1. tetragonal silica in I41/amd, no. 141: PBEsol (remark: doubtful) relative energy vs. the C2/c polymorph 109.6 meV per atom